Calculations on a bulk Hf0.5Zr0.5O2 crystal with the polar Pca2_1 structure (ordered alloy, at -1% biaxial strain in its (001) plane) with r2SCAN+rVV10 (remark: not checked against measurements) yield an edge a of its 12-atom cell of 5.193 Å, an edge b of its 12-atom cell of 4.985 Å and an edge c of its 12-atom cell of 5.091 Å.